Computed values

GGA-PBEsol gives Al3Sc (L12, Cu3Au structure type), Σ5 (210)[001] symmetric tilt GB, Mn on Al site (solute coverage of one atom per 1.12 nm²) (remark: not checked against measurements) a solute binding energy at the most stable site relative to a substitutional site in bulk Al3Sc, negative if bound of -0.69 eV.